Calculated properties

When the reaction Co(tmeda)Cl2* → CoCl2* + tmeda* on Co/Si-terminated CoSi(100) precovered with 6.4 Cl per nm² (1.56 nm² cell, tmeda: tetramethylethylenediamine) is calculated with rev-vdW-DF2 (remark: this method missed its lab check on clean surfaces' barriers; the barrier may be far too high, as the path may not begin at the reactant's lowest pose; any barrier to entering the layer is left out; only an estimate, as no saddle converged), the transition-state energy referenced to the vapor-phase reactant is -0.54 eV.
We ran one-shot HSE06 on r2SCAN+rVV10 orbitals and geometries on a freestanding Hf$_{0.5}$Zr$_{0.5}$O$_2$ membrane with (111) faces and 6 cation layers, derived from the polar oIII polymorph (Pca2_1) (polar axis c, Hf and Zr in alternate planes, with 1 × (OH⁻ added on the positive face and H⁺ added on the negative face), doped with 2 La for Hf and 1 O vacancy per 45 Å² cell, dopants in the outermost cation layer at the polarization's negative face) (remark: not checked against measurements) and found that its reaction energy for La doping that consumes hexagonal La$_2$O$_3$ and yields monoclinic HfO$_2$ is -0.753 eV per La.
We ran LDA on polar orthorhombic (Pca21) HfO$_2$ with Gd on 6.25% of the cation sites and compensating vacancies on 1.56% of the O sites (ε$_{xx}$ = ε$_{yy}$ = +2% referred to the polar phase's (111) plane, this phase's own lowest-energy orientation, one SQS realization, Hf$_{30}$Gd$_2$O$_{63}$) (remark: not checked against measurements) and found that its shortest axis of the pseudocubic unit cell is 5.039 Å, its intermediate pseudocubic lattice parameter is 5.063 Å and its largest of the three pseudocubic cell lengths is 5.237 Å.
When one Ar atom in glassy Y$_2$Si$_2$O$_7$ (energetically preferred site in one glass model, centered 2.46 Å from the nearest atom of the unperturbed network, closest approach Ar–O at 2.72 Å, guest at rest) is calculated with r2SCAN+rVV10 (remark: a learned potential made the glass; bonds of the glass change), the highest harmonic vibrational wavenumber of the guest in the rigid glass is 190 cm^-1, the harmonic vibrational frequency of the guest's 2nd highest mode with the glass atoms frozen is 170 cm^-1 and the 3rd highest guest harmonic frequency in the frozen-host approximation is 150 cm^-1.
We ran RPBE on an isolated Al adatom on Ta(110) under 1.5% biaxial tensile strain (remark: not checked against measurements) and found that its ΔE$_{hop}$, easy direction is 0.440 eV.
We ran r2SCAN on HSE06 geometries on substitutional Rh on the Si site in 4H-SiC (4H polytype, charge 0, spin 1/2, on the hexagonal site of Si, about Cs symmetry, nucleus: Si with 4 C at 1.87 to 1.89 Å, 3.12 Å from the atom with the most spin, mean of 2 alike) (remark: the isotropic part lacks core polarization) and found that its ²⁹Si a$_{iso}$ is -21.9 MHz and its anisotropic ²⁹Si hyperfine constant b (A∥ = a + 2b) is -1.53 MHz.
When B at an interstitial site in ZnInGaO$_4$ (#160) (ordered approximant, net defect charge +3 e, 1×10²⁶ defects/m³, e-ph scattering omitted) is calculated with PBEsol (partly with r2SCAN force constants) + T-matrix and Boltzmann transport (remark: the same calculation in r2SCAN missed its lab check on dopants that give free carriers; the defect's scattering is probably a little low; the real, disordered material conducts heat much less well), the mean phonon relaxation rate due to defect scattering at 0.5 THz is 0.33 ns⁻¹, the mean phonon relaxation rate due to defect scattering at 1 THz is 8.6 ns⁻¹, the mean phonon relaxation rate due to defect scattering at 1.5 THz is 100 ns⁻¹, the mean phonon relaxation rate due to defect scattering at 2 THz is 200 ns⁻¹, the mean phonon relaxation rate due to defect scattering at 3 THz is 120 ns⁻¹ and the mean phonon relaxation rate due to defect scattering at 4 THz is 120 ns⁻¹.
We ran PBEsol on Ca-alloyed rock-salt BaO containing 2 Ca in place of Ba per 16 formula units (one quasi-random cell, stress-free, space group Fmm2) (remark: not checked against measurements) and found that its lowest optical phonon frequency at q = 0 (32-atom cell, no non-analytic correction) is 26 cm^-1 and its max. optical phonon freq. at Γ (32-atom cell, no NAC) is 385 cm^-1.